crystal & space group & system & functional & remark & result \\
\hline
monoclinic HfO$_{2}$ & - & Sc–Li defect pair ($\mathrm{Sc_{Hf}}$–$\mathrm{Li_{i}}$), charge +1, spin 1/2, about C1 symmetry, nucleus: O with 1 Li at 2.07 Å, 2 Hf at 2.08 to 2.16 Å and 1 Sc at 2.10 Å, 2.62 Å from the atom with the most spin & PBEsol on HSE06 geometries & - & ¹⁷O isotropic hyperfine coupling constant -9.30 MHz; ¹⁷O dipolar hyperfine coupling T (A∥ = a$_{iso}$ + 2T) -17.1 MHz; ¹⁷O C$_{Q}$ -2.25 MHz; Voronoi spin population of the atom 0.112 electrons \\
alpha-Al$_{2}$O$_{3}$ & #167 & Cl–Ge defect pair (ClO–GeAl), charge -1, spin 1/2, about C1 symmetry, nucleus: O with 4 Al at 1.86 to 1.99 Å, 2.81 Å from the atom with the most spin & PBEsol on HSE06 geometries & - & ¹⁷O isotropic hyperfine coupling constant -61.6 MHz; ¹⁷O dipolar hyperfine coupling T (A∥ = a$_{iso}$ + 2T) -5.18 MHz; ¹⁷O C$_{Q}$ 2.10 MHz; Voronoi spin population of the atom 0.051 electrons \\
monoclinic ZrO$_{2}$ & - & Ge–Nb defect pair (GeZr–NbZr), charge -2, spin 1/2, about C1 symmetry, nucleus: O with 1 Nb at 2.15 Å and 3 Zr at 2.17 to 2.28 Å, 2.15 Å from the atom with the most spin & r²SCAN on HSE06 geometries & in a test radical the isotropic part was over 25% off the all-electron value & ¹⁷O isotropic hyperfine coupling constant -1.24 MHz; ¹⁷O dipolar hyperfine coupling T (A∥ = a$_{iso}$ + 2T) -3.13 MHz \\